crystal & space group & method & formation energy [eV/atom] \\
\hline
Nb4C2SiGe & P-6m2 & PET-OMAD-S (machine-learned potential) & -0.63 \\